{"compound": "zinc-blende AlP", "space_group": "F-43m", "method": "PBEsol+D3(BJ)", "volume [Å³ per atom]": 20.1}
{"compound": "ScTiN2", "space_group": "Pmmn", "system": "neutral Ti vacancy, 32-atom cell, from the pure elements", "method": "PET-OMat-S (machine-learned potential)", "formation energy [eV]": 4.40}